At the RPBE level, a (11-20)-oriented surface of hexagonal CoCu (P-6m2) (4.9 Å film) shows a density of states within about 0.2 eV of the Fermi energy of 1.068 states/eV per atom, an electron spin polarization in an energy window around EF of -60.15 % and a maximum spin magnetic moment on a single atom of 1.858 Bohr magnetons.